Relaxed structures from a DFT study of the reaction O-Sb(OEt)2* + Sb(SiMe3)3 → O-Sb(OEt)(Sb(SiMe3)2)* + SiMe3(OEt) (ligand swap with a co-reactant; following O-H* + Sb(OEt)3 → O-Sb(OEt)2* + EtOH; the grafted Sb is bonded to one O of the surface) on α-cristobalite SiO2(101) with 4.9 single silanols per nm²

They can include metastable forms and reference structures, such as a clean host or a free molecule. Learned potentials proposed many of the starting structures, and made any amorphous part.

A slab (C4H25O66SbSi32), relaxed in r2SCAN+rVV10 with the first 40 atoms held:
128
Lattice="12.8567 0 0 -2.0524 12.6918 0 0 0 30" pbc="T T F"
H 7.08 2.814 6
H 3.353 5.987 6
H -0.375 9.16 6
H 8.755 12.333 6
H 1.73 0.184 6.474
H 10.859 3.357 6.474
H 7.132 6.53 6.474
H 3.405 9.703 6.474
O 5.86 1.102 7.332
O 2.133 4.275 7.332
O 11.262 7.448 7.332
O 7.535 10.621 7.332
Si 6.589 2.542 7.355
Si 2.862 5.715 7.355
Si -0.866 8.888 7.355
Si 8.264 12.061 7.355
Si 2.254 0.295 7.843
O 9.267 0.518 7.774
Si 11.383 3.467 7.843
O 5.539 3.691 7.774
Si 7.656 6.64 7.843
O 1.812 6.864 7.774
Si 3.929 9.813 7.843
O 10.941 10.037 7.774
O 0 2.816 7.898
O 9.129 5.989 7.898
O 5.402 9.162 7.898
O 1.675 12.335 7.898
Si 5.232 0.017 8.345
O 2.383 1.84 8.29
Si 1.505 3.19 8.345
O 11.512 5.013 8.29
Si 10.634 6.363 8.345
O 7.785 8.186 8.29
Si 6.907 9.536 8.345
O 4.058 11.358 8.29
O 7.806 2.577 8.414
O 4.078 5.75 8.414
O 0.351 8.923 8.414
O 9.481 12.096 8.414
Si 10.776 11.238 8.849
Si 9.108 1.72 8.854
O 10.407 2.678 8.864
Si 5.378 4.893 8.855
O 6.681 5.847 8.863
Si 1.65 8.066 8.854
O 2.953 9.02 8.863
O -0.774 12.189 8.865
O 5.232 0.645 9.835
O 1.521 3.837 9.818
O 10.657 7 9.826
O 6.948 10.174 9.822
O 10.537 10.664 10.338
O 8.94 1.148 10.358
O 5.194 4.331 10.359
O 1.461 7.5 10.356
O 0.104 2.141 11.24
O 9.204 5.326 11.235
O 5.475 8.507 11.219
Si 4.585 0.405 11.296
Si 0.86 3.575 11.26
Si 9.986 6.745 11.264
Si 6.268 9.92 11.254
O 1.742 11.682 11.268
O -0.179 4.767 11.596
O 8.959 7.944 11.6
O 5.252 11.129 11.576
O 3.59 1.621 11.665
Si 9.412 1.353 11.896
Si 5.661 4.538 11.897
Si 1.926 7.697 11.896
Si 11.05 10.842 11.862
O -0.34 10.195 12.017
O 7.133 3.926 12.149
O 3.405 7.1 12.139
O 10.887 0.758 12.163
O 9.507 2.917 12.284
O 5.784 6.105 12.28
O 2.031 9.255 12.31
O -1.667 12.399 12.269
O 5.772 0.404 12.399
Si 12.445 1.107 12.387
O 2.024 3.623 12.374
Si 8.681 4.298 12.382
O 11.143 6.763 12.395
Si 4.95 7.483 12.368
O 7.416 9.933 12.394
Si 1.177 10.63 12.37
Si -0.394 5.893 12.742
Si 8.737 9.067 12.747
Si 5.044 12.24 12.737
O 8.357 0.558 12.831
Si 3.335 2.766 12.792
O 4.613 3.763 12.849
O 0.881 6.885 12.83
O 10.012 10.058 12.829
O -0.153 1.788 13.845
O 8.909 4.995 13.841
O 5.176 8.203 13.819
O 1.289 11.32 13.813
H 0.772 1.805 14.14
O 2.935 2.141 14.223
H 9.816 4.953 14.176
O -0.741 5.175 14.164
H 6.077 8.143 14.169
O 8.391 8.346 14.167
H 5.058 10.544 14.183
O 4.804 11.476 14.161
H -0.346 4.313 14.332
H 8.744 7.461 14.309
H 6.435 2.03 14.561
H 3.537 1.51 14.694
H -0.456 12.532 15.036
H 10.914 10.575 15.408
O 4.506 0.448 15.514
H 5.339 3.008 15.544
C 6.115 2.242 15.583
Sb 2.102 11.191 15.583
H 10.075 12.091 15.77
H 6.968 2.647 16.132
C 10.886 11.431 16.085
C -0.657 12.177 16.052
H 6.413 0.247 16.322
C 5.61 0.99 16.262
O 0.396 11.311 16.496
H 1.369 0.358 16.714
H 10.674 11.069 17.092
H 5.274 1.214 17.281

A slab (C13H52O66Sb2Si35), relaxed in r2SCAN+rVV10 with the first 40 atoms held:
168
Lattice="12.8567 0 0 -2.0524 12.6918 0 0 0 30" pbc="T T F"
H 7.08 2.814 6
H 3.353 5.987 6
H -0.375 9.16 6
H 8.755 12.333 6
H 1.73 0.184 6.474
H 10.859 3.357 6.474
H 7.132 6.53 6.474
H 3.405 9.703 6.474
O 5.86 1.102 7.332
O 2.133 4.275 7.332
O 11.262 7.448 7.332
O 7.535 10.621 7.332
Si 6.589 2.542 7.355
Si 2.862 5.715 7.355
Si -0.866 8.888 7.355
Si 8.264 12.061 7.355
Si 2.254 0.295 7.843
O 9.267 0.518 7.774
Si 11.383 3.467 7.843
O 5.539 3.691 7.774
Si 7.656 6.64 7.843
O 1.812 6.864 7.774
Si 3.929 9.813 7.843
O 10.941 10.037 7.774
O 0 2.816 7.898
O 9.129 5.989 7.898
O 5.402 9.162 7.898
O 1.675 12.335 7.898
Si 5.232 0.017 8.345
O 2.383 1.84 8.29
Si 1.505 3.19 8.345
O 11.512 5.013 8.29
Si 10.634 6.363 8.345
O 7.785 8.186 8.29
Si 6.907 9.536 8.345
O 4.058 11.358 8.29
O 7.806 2.577 8.414
O 4.078 5.75 8.414
O 0.351 8.923 8.414
O 9.481 12.096 8.414
Si 9.108 1.72 8.854
O 10.408 2.677 8.864
Si 5.378 4.893 8.854
O 6.681 5.848 8.863
Si 1.65 8.067 8.852
O 2.955 9.019 8.864
Si 10.776 11.238 8.852
O -0.773 12.188 8.866
O 5.223 0.631 9.842
O 1.534 3.839 9.814
O 10.66 6.996 9.827
O 6.947 10.17 9.825
O 10.532 10.675 10.345
O 8.939 1.152 10.358
O 5.195 4.328 10.357
O 1.452 7.508 10.354
O 0.134 2.103 11.209
Si 0.867 3.549 11.246
O 9.2 5.314 11.226
O 5.49 8.493 11.223
Si 4.592 0.382 11.311
Si 9.99 6.729 11.264
Si 6.277 9.909 11.262
O 1.77 11.648 11.306
O -0.201 4.719 11.571
O 8.967 7.928 11.61
O 5.261 11.115 11.597
O 3.583 1.588 11.684
Si 9.419 1.352 11.894
Si 5.662 4.525 11.896
Si 1.919 7.677 11.895
Si 11.052 10.834 11.869
O -0.34 10.184 12.005
O 10.897 0.76 12.149
O 7.134 3.914 12.148
O 3.408 7.092 12.109
O 9.514 2.915 12.292
O 5.781 6.089 12.292
O -1.666 12.386 12.301
O 5.789 0.403 12.403
Si 12.455 1.101 12.375
O 2.024 3.609 12.365
Si 8.68 4.293 12.378
O 11.146 6.725 12.397
Si 4.949 7.469 12.364
O 2.009 9.221 12.361
O 7.428 9.918 12.4
Si 1.17 10.609 12.405
Si -0.395 5.839 12.725
Si 5.058 12.237 12.748
O 8.373 0.553 12.833
Si 3.331 2.75 12.794
O 4.615 3.74 12.84
O 0.886 6.822 12.801
Si 8.747 9.051 12.757
O 10.019 10.043 12.837
O -0.152 1.831 13.815
O 8.906 5.002 13.834
O 5.158 8.188 13.82
O 1.242 11.301 13.848
H 0.768 1.839 14.126
O -0.717 5.089 14.138
O 2.93 2.156 14.237
H -0.437 4.167 14.209
H 9.811 4.953 14.173
H 6.053 8.123 14.18
O 8.411 8.324 14.178
H 5.065 10.56 14.219
O 4.822 11.494 14.182
H 8.711 7.413 14.281
H 6.437 2.064 14.606
H 3.527 1.516 14.711
H 3.478 5.089 14.767
H 2.998 6.786 14.816
H 0.326 7.658 15.054
H 1.7 0.029 15.158
H 1.826 5.529 15.215
C 2.874 5.821 15.31
H 10.911 10.832 15.295
H 11.448 7.776 15.373
O 4.486 0.469 15.516
H 5.289 3.03 15.537
C 6.077 2.278 15.613
Sb 2.098 11.199 15.613
C -0.418 8.065 15.74
H -0.357 9.154 15.717
H 10.131 12.333 15.808
C 10.909 11.608 16.062
C -0.604 12.297 16.135
H 6.901 2.704 16.19
C 5.566 1.024 16.286
H 6.375 0.29 16.367
H 5.808 5.411 16.63
H 5.523 7.157 16.632
O 0.402 11.362 16.551
H 1.43 0.426 16.861
H 0.023 5.045 16.858
H 10.658 11.147 17.018
Si 3.425 5.919 17.093
C 5.277 6.222 17.139
H 5.207 1.249 17.298
H 11.227 5.481 17.282
H 3.528 3.475 17.369
Si -0.153 7.445 17.487
C -0.58 5.619 17.563
C 3.055 4.283 17.938
H 1.984 4.078 17.972
Sb 2.29 8.002 18.111
H 5.657 6.287 18.16
H 10.548 8.326 18.329
H -0.437 5.201 18.56
C -1.266 8.404 18.653
H -0.992 9.461 18.653
H 3.44 4.245 18.959
H -1.206 8.035 19.678
H 1.382 4.948 20.387
H 4.357 5.957 20.561
Si 2.245 7.286 20.582
H 0.074 6.073 20.764
H 4.691 7.662 20.87
C 1.12 5.834 20.968
C 3.999 6.845 21.085
H 0.668 9.08 21.286
H 2.339 9.618 21.44
C 1.671 8.766 21.58
H 1.201 5.579 22.029
H 4.045 6.64 22.159
H 1.649 8.524 22.647

A slab (C13H52O66Sb2Si35), relaxed in r2SCAN+rVV10 with the first 40 atoms held:
168
Lattice="12.8567 0 0 -2.0524 12.6918 0 0 0 30" pbc="T T F"
H 7.08 2.814 6
H 3.353 5.987 6
H -0.375 9.16 6
H 8.755 12.333 6
H 1.73 0.184 6.474
H 10.859 3.357 6.474
H 7.132 6.53 6.474
H 3.405 9.703 6.474
O 5.86 1.102 7.332
O 2.133 4.275 7.332
O 11.262 7.448 7.332
O 7.535 10.621 7.332
Si 6.589 2.542 7.355
Si 2.862 5.715 7.355
Si -0.866 8.888 7.355
Si 8.264 12.061 7.355
Si 2.254 0.295 7.843
O 9.267 0.518 7.774
Si 11.383 3.467 7.843
O 5.539 3.691 7.774
Si 7.656 6.64 7.843
O 1.812 6.864 7.774
Si 3.929 9.813 7.843
O 10.941 10.037 7.774
O 0 2.816 7.898
O 9.129 5.989 7.898
O 5.402 9.162 7.898
O 1.675 12.335 7.898
Si 5.232 0.017 8.345
O 2.383 1.84 8.29
Si 1.505 3.19 8.345
O 11.512 5.013 8.29
Si 10.634 6.363 8.345
O 7.785 8.186 8.29
Si 6.907 9.536 8.345
O 4.058 11.358 8.29
O 7.806 2.577 8.414
O 4.078 5.75 8.414
O 0.351 8.923 8.414
O 9.481 12.096 8.414
Si 10.776 11.238 8.849
Si 9.108 1.72 8.853
O 10.407 2.677 8.863
Si 5.378 4.893 8.854
O 6.681 5.848 8.863
Si 1.651 8.067 8.855
O 2.954 9.02 8.863
O -0.774 12.188 8.865
O 5.22 0.628 9.843
O 1.54 3.836 9.816
O 10.657 6.997 9.827
O 6.947 10.175 9.822
O 10.533 10.663 10.337
O 8.935 1.153 10.358
O 5.194 4.334 10.359
O 1.459 7.516 10.362
O 0.1 2.139 11.214
Si 0.86 3.571 11.247
O 9.182 5.33 11.227
O 5.455 8.514 11.207
Si 4.58 0.402 11.31
Si 9.976 6.742 11.261
Si 6.257 9.923 11.25
O 1.731 11.684 11.325
O -0.184 4.766 11.554
O 8.959 7.948 11.597
O 5.25 11.14 11.572
O 3.588 1.626 11.664
Si 9.406 1.363 11.895
Si 5.652 4.549 11.898
Si 1.911 7.706 11.907
Si 11.036 10.846 11.863
O -0.36 10.195 12.034
O 3.393 7.115 12.149
O 10.882 0.771 12.159
O 7.12 3.934 12.161
O 9.498 2.927 12.284
O 5.772 6.117 12.279
O -1.676 12.406 12.26
O 5.773 0.412 12.406
Si 12.441 1.116 12.37
O 2.006 3.614 12.381
Si 8.669 4.307 12.383
O 11.126 6.737 12.401
Si 4.94 7.496 12.367
O 2.005 9.256 12.351
O 7.4 9.924 12.396
Si 1.15 10.632 12.421
Si -0.403 5.868 12.721
Si 8.727 9.066 12.747
Si 5.045 12.246 12.738
O 8.357 0.565 12.832
Si 3.328 2.77 12.79
O 4.598 3.777 12.843
O 0.858 6.876 12.818
O 9.989 10.071 12.828
O -0.153 1.823 13.819
O 8.904 5.01 13.838
O 5.189 8.231 13.808
O 1.221 11.301 13.878
H 0.765 1.806 14.133
O -0.718 5.095 14.123
H 6.093 8.166 14.149
O 2.958 2.148 14.231
H -0.381 4.194 14.211
H 9.809 4.958 14.176
O 8.389 8.332 14.163
H 5.071 10.547 14.184
O 4.816 11.479 14.161
H 8.722 7.435 14.279
H 6.565 1.982 14.608
H 3.571 1.505 14.676
H 2.139 6.331 14.842
H -1.435 11.115 14.839
H 3.378 5.074 14.862
H 5.374 2.997 15.427
C 2.996 5.948 15.399
H 3.771 6.718 15.388
O 4.541 0.446 15.477
H -0.54 7.085 15.527
C 6.148 2.243 15.582
Sb 2.155 11.182 15.601
H 10.355 12.317 15.58
H 1.903 0.384 15.733
H -0.332 8.842 15.655
H 10.915 8.137 15.796
C -1.711 11.59 15.779
C -0.885 7.984 16.042
H 6.939 2.689 16.188
C 5.589 1.022 16.277
H 6.384 0.284 16.431
H 10.756 10.822 16.446
C -0.511 12.278 16.391
H 1.553 3.321 16.49
H 0.293 4.564 16.52
O 0.534 11.334 16.659
C 1.167 4.18 17.05
Si 2.513 5.485 17.143
H 1.28 0.048 17.349
H 5.181 1.29 17.26
H 4.348 3.867 17.462
Si -0.652 7.805 17.895
H 0.843 3.832 18.032
C 4.015 4.757 18.006
H 4.844 5.469 18.021
H 11.566 5.384 18.059
H 10.165 6.453 18.21
Sb 1.887 7.69 18.339
C 11.216 6.323 18.491
H -0.733 10.21 18.473
H 10.51 9.48 18.567
C -1.286 9.325 18.788
H 3.809 4.46 19.035
H 11.254 6.229 19.578
H -1.183 9.222 19.87
H 1.858 4.262 20.317
H 0.192 4.832 20.419
Si 1.788 6.727 20.728
C 1.192 4.95 20.84
H 4.234 6.243 20.831
C 3.527 6.826 21.426
H 3.882 7.858 21.443
H -0.393 7.658 21.501
H 0.893 8.854 21.68
C 0.655 7.793 21.777
H 1.153 4.641 21.889
H 3.552 6.442 22.45
H 0.758 7.52 22.832

A slab (C13H52O66Sb2Si35), relaxed in r2SCAN+rVV10 with the first 40 atoms held:
168
Lattice="12.8567 0 0 -2.0524 12.6918 0 0 0 30" pbc="T T F"
H 7.08 2.814 6
H 3.353 5.987 6
H -0.375 9.16 6
H 8.755 12.333 6
H 1.73 0.184 6.474
H 10.859 3.357 6.474
H 7.132 6.53 6.474
H 3.405 9.703 6.474
O 5.86 1.102 7.332
O 2.133 4.275 7.332
O 11.262 7.448 7.332
O 7.535 10.621 7.332
Si 6.589 2.542 7.355
Si 2.862 5.715 7.355
Si -0.866 8.888 7.355
Si 8.264 12.061 7.355
Si 2.254 0.295 7.843
O 9.267 0.518 7.774
Si 11.383 3.467 7.843
O 5.539 3.691 7.774
Si 7.656 6.64 7.843
O 1.812 6.864 7.774
Si 3.929 9.813 7.843
O 10.941 10.037 7.774
O 0 2.816 7.898
O 9.129 5.989 7.898
O 5.402 9.162 7.898
O 1.675 12.335 7.898
Si 5.232 0.017 8.345
O 2.383 1.84 8.29
Si 1.505 3.19 8.345
O 11.512 5.013 8.29
Si 10.634 6.363 8.345
O 7.785 8.186 8.29
Si 6.907 9.536 8.345
O 4.058 11.358 8.29
O 7.806 2.577 8.414
O 4.078 5.75 8.414
O 0.351 8.923 8.414
O 9.481 12.096 8.414
Si 9.108 1.72 8.853
O 10.408 2.678 8.863
Si 5.378 4.893 8.854
O 6.681 5.848 8.863
Si 1.651 8.068 8.853
O 2.955 9.02 8.863
Si 10.776 11.237 8.851
O -0.774 12.187 8.866
O 5.219 0.618 9.847
O 1.536 3.84 9.815
O 10.661 6.996 9.827
O 6.95 10.173 9.824
O 10.53 10.662 10.339
O 8.938 1.155 10.359
O 5.193 4.329 10.358
O 1.452 7.52 10.358
O 0.129 2.109 11.204
Si 0.866 3.552 11.246
O 9.191 5.32 11.223
O 5.481 8.503 11.216
Si 4.591 0.385 11.319
Si 9.986 6.732 11.262
Si 6.274 9.916 11.258
O 1.758 11.658 11.345
O -0.201 4.723 11.57
O 8.967 7.934 11.604
O 5.264 11.128 11.587
O 3.592 1.603 11.675
Si 9.419 1.36 11.894
Si 5.658 4.534 11.896
Si 1.915 7.688 11.9
Si 11.044 10.831 11.864
O -0.35 10.18 12.015
O 10.895 0.768 12.149
O 3.404 7.103 12.112
O 7.128 3.921 12.152
O 9.511 2.924 12.29
O 5.778 6.1 12.286
O -1.668 12.387 12.274
O 5.791 0.409 12.408
Si 12.456 1.101 12.368
O 2.019 3.607 12.371
Si 8.675 4.3 12.378
O 11.138 6.722 12.399
Si 4.946 7.48 12.361
O 2.001 9.229 12.38
O 7.42 9.918 12.401
Si 1.153 10.612 12.435
Si -0.398 5.843 12.725
Si 5.062 12.244 12.746
O 8.374 0.562 12.834
Si 3.332 2.755 12.793
O 4.608 3.757 12.845
O 0.879 6.828 12.797
Si 8.74 9.052 12.755
O 10.007 10.052 12.836
O -0.139 1.821 13.811
O 8.902 5.011 13.833
O 5.163 8.201 13.815
O 1.195 11.284 13.892
H 0.78 1.8 14.125
O -0.712 5.092 14.14
O 2.948 2.139 14.232
H -0.421 4.173 14.211
H 9.806 4.959 14.174
H 6.058 8.13 14.175
O 8.406 8.316 14.171
H 5.084 10.557 14.205
O 4.838 11.49 14.175
H 8.7 7.402 14.264
H 6.503 2.037 14.644
H 3.555 1.491 14.681
H 3.456 5.219 14.708
H 2.997 6.919 14.851
H -1.416 11.361 14.876
H 1.798 5.654 15.138
H 0.379 7.621 15.068
C 2.846 5.927 15.279
H 11.496 7.804 15.326
O 4.524 0.446 15.481
H 5.306 3.017 15.496
C 6.092 2.271 15.627
H -0.284 9.171 15.617
Sb 2.166 11.172 15.604
C -0.372 8.086 15.706
H 10.399 12.451 15.799
C -1.666 11.702 15.88
H 1.977 0.466 15.991
H 6.884 2.713 16.236
C 5.553 1.028 16.299
H 6.363 0.302 16.443
H 10.808 10.851 16.447
C -0.449 12.296 16.556
H 5.703 5.26 16.727
O 0.58 11.314 16.72
H 5.515 7.02 16.759
H 3.161 3.442 17.039
H -0.195 5.138 16.997
Si 3.33 5.885 17.083
C 5.191 6.088 17.228
H 5.136 1.271 17.283
H 11.054 5.695 17.46
Si -0.195 7.572 17.501
H -0.701 12.652 17.561
C -0.736 5.785 17.69
C 2.849 4.201 17.765
H 1.771 4.101 17.901
Sb 2.273 7.997 18.134
H 10.548 8.683 18.101
H 5.523 6.107 18.269
C -1.301 8.683 18.529
H -0.928 9.71 18.511
H 3.332 3.98 18.717
H -0.576 5.412 18.704
H 11.479 8.36 19.567
H 2.073 4.944 20.637
H 3.779 5.394 20.607
Si 2.337 7.428 20.651
H 4.625 8.374 20.931
C 2.805 5.652 21.028
H -0.084 7.107 21.152
H 3.398 9.601 21.239
H 0.356 8.813 21.277
C 3.649 8.549 21.389
C 0.696 7.796 21.48
H 2.864 5.515 22.112
H 3.744 8.372 22.464
H 0.804 7.687 22.564

A slab (C13H52O66Sb2Si35), relaxed in r2SCAN+rVV10 with the first 40 atoms held:
168
Lattice="12.8567 0 0 -2.0524 12.6918 0 0 0 30" pbc="T T F"
H 7.08 2.814 6
H 3.353 5.987 6
H -0.375 9.16 6
H 8.755 12.333 6
H 1.73 0.184 6.474
H 10.859 3.357 6.474
H 7.132 6.53 6.474
H 3.405 9.703 6.474
O 5.86 1.102 7.332
O 2.133 4.275 7.332
O 11.262 7.448 7.332
O 7.535 10.621 7.332
Si 6.589 2.542 7.355
Si 2.862 5.715 7.355
Si -0.866 8.888 7.355
Si 8.264 12.061 7.355
Si 2.254 0.294 7.843
O 9.266 0.518 7.774
Si 11.383 3.467 7.843
O 5.539 3.691 7.774
Si 7.656 6.64 7.843
O 1.812 6.864 7.774
Si 3.929 9.813 7.843
O 10.942 10.037 7.774
O 0 2.816 7.898
O 9.129 5.989 7.898
O 5.402 9.162 7.898
O 1.675 12.335 7.898
Si 5.232 0.017 8.345
O 2.383 1.84 8.29
Si 1.505 3.19 8.345
O 11.512 5.013 8.29
Si 10.634 6.363 8.345
O 7.785 8.186 8.29
Si 6.907 9.536 8.345
O 4.058 11.358 8.29
O 7.806 2.577 8.414
O 4.078 5.75 8.414
O 0.351 8.923 8.414
O 9.48 12.096 8.414
Si 10.778 11.24 8.847
Si 9.108 1.719 8.854
O 10.408 2.676 8.864
Si 5.378 4.895 8.859
O 6.682 5.846 8.863
Si 1.647 8.066 8.85
O 2.955 9.015 8.866
O -0.773 12.19 8.865
O 5.233 0.622 9.845
O 1.542 3.842 9.813
O 10.66 7.002 9.824
O 6.957 10.144 9.837
O 1.409 7.503 10.345
O 10.546 10.674 10.337
O 8.938 1.148 10.357
O 5.192 4.362 10.377
O 0.135 2.102 11.193
Si 0.877 3.542 11.242
O 9.205 5.311 11.211
O 5.484 8.48 11.243
Si 4.614 0.367 11.316
Si 9.988 6.73 11.259
Si 6.301 9.881 11.284
O 1.794 11.631 11.318
O -0.191 4.707 11.576
O 8.967 7.923 11.615
O 5.296 11.103 11.603
O 3.605 1.573 11.683
Si 9.424 1.351 11.89
Si 5.649 4.544 11.922
Si 1.897 7.649 11.878
Si 11.065 10.844 11.858
O 3.375 7.023 12.041
O -0.329 10.185 12.007
O 10.905 0.764 12.14
O 7.128 3.943 12.159
O 9.504 2.916 12.283
O -1.643 12.398 12.282
O 5.81 0.381 12.407
Si 12.463 1.102 12.362
O 2.031 3.583 12.364
Si 8.681 4.3 12.371
O 5.735 6.097 12.378
O 11.15 6.718 12.385
Si 4.891 7.477 12.369
O 2.011 9.189 12.357
O 7.439 9.87 12.43
Si 1.185 10.586 12.404
Si -0.404 5.827 12.725
O 8.39 0.549 12.838
Si 3.339 2.728 12.796
O 0.878 6.809 12.818
Si 8.787 9.038 12.784
O 10.022 10.078 12.818
Si 5.084 12.22 12.752
O 4.615 3.727 12.857
O 5.031 8.327 13.748
O -0.143 1.832 13.804
O 8.917 5.009 13.822
O 1.257 11.254 13.863
H 0.777 1.822 14.116
H 9.836 5.037 14.126
O -0.742 5.071 14.135
O 2.936 2.106 14.228
H -0.511 4.133 14.177
H 8.543 7.372 14.235
O 8.68 8.326 14.233
H 5.158 10.557 14.231
O 4.853 11.475 14.186
H 2.998 5.838 14.429
H 6.574 1.993 14.592
H 4.748 8 14.616
H 3.551 1.473 14.686
H 1.774 4.694 14.953
H 1.032 8.187 15.096
H -1.347 10.366 15.076
C 2.598 5.319 15.302
H 5.886 5.41 15.326
O 4.566 0.448 15.447
H 5.402 2.998 15.448
H -0.342 12.645 15.354
H 10.293 11.562 15.541
C 6.173 2.237 15.577
Sb 2.214 11.178 15.568
H 3.373 4.647 15.679
H 6.954 6.773 15.662
H -0.215 7.132 15.753
C -1.668 11.034 15.878
C 0.699 7.678 16.004
H 7.435 5.136 16.12
C 6.587 5.822 16.057
H 6.977 2.665 16.18
C -0.569 12.014 16.22
C 5.613 1.009 16.255
H 6.408 0.266 16.396
Si 2.01 6.495 16.633
H 0.448 8.439 16.746
H 10.93 10.426 16.746
O 0.602 11.309 16.652
H -0.87 12.672 17.042
H 5.207 1.264 17.241
Sb 4.051 7.943 17.232
H 0.475 4.882 17.674
Si 5.79 6.117 17.724
H 4.395 4.044 17.761
C 1.305 5.49 18.05
C 5.114 4.517 18.433
H 2.047 4.814 18.479
H 7.491 7.753 18.501
H 5.936 3.81 18.59
H 1.449 10.122 18.792
H 0.916 6.121 18.851
C 7.073 6.825 18.895
H 7.896 6.115 19.022
H 0.878 8.536 19.295
H 4.623 4.678 19.395
H 4.449 10.903 19.425
C 1.589 9.329 19.53
Si 3.345 8.682 19.589
H 6.66 7.034 19.884
H 5.549 9.714 20.12
C 4.511 10.054 20.11
H 2.798 6.446 20.544
H 1.319 9.734 20.511
C 3.444 7.278 20.829
H 4.461 6.896 20.929
H 4.262 10.411 21.114
H 3.122 7.633 21.813

A slab (C4H25O66SbSi32), relaxed in r2SCAN+rVV10 with the first 40 atoms held:
128
Lattice="12.8567 0 0 -2.0524 12.6918 0 0 0 30" pbc="T T F"
H 7.08 2.814 6
H 3.353 5.987 6
H -0.375 9.16 6
H 8.755 12.333 6
H 1.73 0.184 6.474
H 10.859 3.357 6.474
H 7.132 6.53 6.474
H 3.405 9.703 6.474
O 5.86 1.102 7.332
O 2.133 4.275 7.332
O 11.262 7.448 7.332
O 7.535 10.621 7.332
Si 6.589 2.542 7.355
Si 2.862 5.715 7.355
Si -0.866 8.888 7.355
Si 8.264 12.061 7.355
Si 2.254 0.294 7.843
O 9.266 0.518 7.774
Si 11.383 3.467 7.843
O 5.539 3.691 7.774
Si 7.656 6.64 7.843
O 1.812 6.864 7.774
Si 3.929 9.813 7.843
O 10.942 10.037 7.774
O 0 2.816 7.898
O 9.129 5.989 7.898
O 5.402 9.162 7.898
O 1.675 12.335 7.898
Si 5.232 0.017 8.345
O 2.383 1.84 8.29
Si 1.505 3.19 8.345
O 11.512 5.013 8.29
Si 10.634 6.363 8.345
O 7.785 8.186 8.29
Si 6.907 9.536 8.345
O 4.058 11.358 8.29
O 7.806 2.577 8.414
O 4.078 5.75 8.414
O 0.351 8.923 8.414
O 9.48 12.096 8.414
Si 9.108 1.719 8.855
O 10.407 2.677 8.864
Si 5.378 4.893 8.855
O 6.681 5.848 8.863
Si 1.65 8.066 8.854
O 2.954 9.019 8.864
Si 10.776 11.238 8.85
O -0.774 12.189 8.866
O 5.234 0.648 9.834
O 1.521 3.837 9.818
O 10.659 7.001 9.825
O 6.948 10.173 9.823
O 10.536 10.664 10.34
O 8.939 1.149 10.359
O 5.193 4.334 10.361
O 1.457 7.499 10.355
O 0.106 2.136 11.237
O 9.21 5.321 11.233
O 5.485 8.499 11.219
Si 4.587 0.4 11.294
Si 0.862 3.571 11.259
Si 9.989 6.742 11.263
Si 6.273 9.914 11.256
O 1.749 11.674 11.255
O -0.179 4.762 11.597
O 8.961 7.939 11.601
O 5.254 11.12 11.582
O 3.587 1.611 11.668
Si 9.411 1.351 11.898
Si 5.661 4.535 11.9
Si 1.926 7.693 11.894
Si 11.052 10.839 11.863
O -0.337 10.196 12.014
O 7.135 3.926 12.148
O 3.407 7.097 12.13
O 10.887 0.757 12.163
O 9.505 2.914 12.291
O 5.782 6.1 12.292
O 2.031 9.25 12.31
O -1.668 12.397 12.271
O 5.774 0.398 12.397
Si 12.445 1.105 12.386
O 2.026 3.619 12.372
Si 8.682 4.298 12.382
O 11.146 6.761 12.393
Si 4.95 7.479 12.368
O 7.423 9.93 12.395
Si 1.183 10.628 12.361
Si -0.392 5.888 12.743
Si 8.742 9.062 12.749
Si 5.044 12.234 12.739
O 8.358 0.551 12.832
Si 3.334 2.758 12.792
O 4.615 3.753 12.847
O 0.884 6.879 12.83
O 10.017 10.053 12.832
O -0.151 1.79 13.842
O 8.91 5.002 13.838
O 5.165 8.207 13.819
O 1.305 11.329 13.797
H 0.774 1.803 14.139
O 2.931 2.139 14.224
H 9.816 4.961 14.174
O -0.743 5.171 14.163
H 6.061 8.142 14.178
O 8.402 8.337 14.168
H 5.046 10.538 14.184
O 4.802 11.473 14.165
H -0.354 4.305 14.329
H 8.732 7.439 14.293
H 6.433 2.013 14.562
H 3.531 1.509 14.699
H -0.538 12.425 14.929
O 4.492 0.449 15.529
H 5.346 3 15.545
C 6.117 2.23 15.584
H 10.768 10.605 15.602
Sb 2.076 11.195 15.584
H 10.029 12.195 15.85
C -0.688 12.194 15.988
H 6.973 2.63 16.13
C 10.827 11.527 16.183
H 6.402 0.234 16.325
C 5.605 0.983 16.269
O 0.349 11.32 16.456
H 1.421 0.441 16.55
H 10.665 11.285 17.234
H 5.277 1.212 17.289
